First-principles data

* Sr<sub>3</sub>BiRhO<sub>6</sub> (space group R-3c): r2SCAN meta-GGA elastic constant (C11) 170 GPa, elastic constant (C12) 76.3 GPa, elastic constant (C13) 74.7 GPa, elastic constant (C33) 242 GPa, elastic constant (C44) 63.1 GPa, elastic constant (C14) 7.7 GPa
* Ca5MnSe6 (space group C2/m): r2SCAN+rVV10 elastic constant (C44) 41.8 GPa, elastic constant (C55) 42.5 GPa, elastic constant (C66) 35.8 GPa, elastic constant (C15) -9.0 GPa, elastic constant (C25) 8.2 GPa, elastic constant (C35) -0.3 GPa